Simulation summary

formula  system  theory  remark  NQCC C_Q for Ga-71 [MHz]
amorphous InGaZnO4 of low density (4.75 g/cm³)  Ga atom (bonded to 4 O at 1.82 to 1.91 Å), defect-free, quenched sample 6  HSE06 on r2SCAN geometries  such values missed their lab check; a learned potential made the glass  17.4